Computed values

- fcc Rh Σ9 (221)[1-10] symmetrical tilt grain boundary with P impurity, Rh-site substitution at the site of greatest compression, GB area per solute 0.87 nm²: DFT (r2SCAN) (remark: this method missed its lab check) E_seg relative to a substitutional site in bulk Rh (negative if bound) -0.09 eV